With r²SCAN, we obtain for P on Si's site at the threading edge (a-type) dislocation in SiC in P63mc (4H polytype, Burgers vector 1/3⟨11-20⟩, line along [0001], glide plane (1-100), lowest core structure found, one defect per 10.1 Å of line) a nearest-neighbor distance of P at the dislocation core, charge state 0 of 1.74 angstrom, a Löwdin charge on P at the dislocation core in charge state 0 of 0.96 e, a local magnetic moment of P at the dislocation core, charge state 0 (Hirshfeld partitioning) of 0.03 μ_B, a distance from the dislocation core center to the most stable site, q = 0 of 1.9 angstrom and a percentage excess in Voronoi volume, in the pristine core, at its preferred site in charge state 0 of 14.7 %.